crystal, space group, case, theory, remark, result
Ti2Mo2Se7Te, "Pm, No. 6", -, HSE06 hybrid DFT, doubtful: it includes the strain energy of another functional's geometry, E_f -0.76 eV atom⁻¹
ferroelectric LiNbO3, "R3c, No. 161", "As incorporated on the Nb sublattice, substitution level 1/8", DFT (PBEsol), -, substitutional energy 5.68 eV
AgAu2InSb2, "P-4m2, No. 115", "neutral Sb monovacancy (site 2 of 2), 24-atom supercell, referenced to the pure elements", GAM, doubtful: it includes the strain energy of another functional's geometry, defect formation energy -0.03 eV
Sr2PdIn2, "C2/m, No. 12", -, DFT-LDA, doubtful: it includes the strain energy of another functional's geometry, E_f -0.59 eV atom⁻¹
ordered PtSe1.6Te0.4, "P-3m1, No. 164", -, HSE06+D3(BJ), -, electronic DOS in a window of about ±0.4 eV centered on the Fermi energy 0.218 states/eV per atom
TlSe-type TlInTe2(101), -, 5.4 Å thin film, rev-vdW-DF2, -, VBM depth below vacuum 5.07 eV
PtAuCu6, "P4/mmm, No. 123", "Ni incorporated on the Pt sublattice, substitution level 1/4", r²SCAN+rVV10, -, electronic DOS in a window of about ±0.4 eV centered on the Fermi energy 0.286 states/eV per atom
Ag2Cr2TiSe6(10-10), "P-31m, No. 162", 10.8 Å thin film, r2SCAN meta-GGA, -, E_surf 0.59 J/m²